Computed values

Compound & Symmetry & Case & Theory & Remark & Result \\
\hline
hexagonal lanthana & P6$_{3}$mc & - & DFT (r2SCAN) & - & area fraction of the dominant facet family in the Wulff shape 56 %; crystal elongation from the Wulff construction 1; formation energy of a 5 nm nanoparticle -3.511 eV atom⁻¹ \\
rhombohedral Ti$_{2}$CBi & R-3m & - & r²SCAN+rVV10 & - & formation energy -0.62 eV atom⁻¹ \\
Zn2GeTe4 & I-42m & - & hybrid DFT (HSE06) & - & calculated E$_{gap}$ 1.12 eV \\
Ba3IrO6 & R-3c & - & DFT (r2SCAN) & - & net magnetization 0.00 Bohr magnetons per atom \\
hexagonal Ba$_{4}$Nb$_{3}$O$_{12}$ & P6$_{3}$mc & - & DFT (r2SCAN) & with most of the surface rearranged & crystal elongation from the Wulff construction 1; equilibrium crystal shape (ECS) flatness 1.04; area fraction of the dominant facet family in the Wulff shape 64 %; area-averaged γ of the equilibrium crystal shape (ECS) 0.52 J m-2; formation energy of a 5 nm nanoparticle -2.971 eV atom⁻¹ \\
tetragonal K$_{2}$PtO$_{4}$ & I4/mmm & - & DFT (r2SCAN) & - & highest magnetic moment on any atom 0.47 Bohr magnetons; μ$_{0M}$ 0.00 T; E(lowest non-FM order) − E(FM) -1.4 meV per magnetic atom \\
monoclinic CASN & Cc & (010) surface & DFT (r2SCAN) & - & surface energy γ 1.78 J m-2 \\
β-indium monoselenide & - & - & r²SCAN+rVV10 & - & mean atomic volume 29.6 Å3/atom \\
half-Heusler HfPtGe & - & - & DFT (r2SCAN) & - & calculated min. direct gap 1.57 eV \\
orthorhombic Li$_{6}$MgTe$_{4}$ & Cmcm & - & r²SCAN+rVV10 & - & net magnetization 0.00 Bohr magnetons per atom \\
Mg3Nb4O12F2 & C2/c & - & DFT (r2SCAN) & - & shear modulus 69 GPa; Young's modulus 177 GPa \\
La9C48O8 & P-3m1 & - & r²SCAN+rVV10 & - & net magnetization 0.00 Bohr magnetons per atom \\
tetragonal Cd$_{2}$SnSiP$_{4}$ & I-4 & - & DFT (r2SCAN) & - & bulk modulus K 73 GPa \\
orthorhombic La$_{2}$NiN & Cmcm & - & DFT (r2SCAN) & - & shear modulus 36 GPa; Young's modulus 94 GPa \\
orthorhombic Lu$_{2}$CdSe$_{4}$ & Pnma & (210) surface & r²SCAN+rVV10 & - & surface energy γ 0.78 J m-2 \\
orthorhombic Mo$_{3}$GaSi$_{5}$ & Pnma & - & DFT (r2SCAN) & - & density 6.40 g cm⁻³; energy above the convex hull of competing phases 51 meV per atom; cohesive energy per atom 5.15 eV atom⁻¹; total density of states (TDOS) at E$_{F}$ 0.22 per eV per atom \\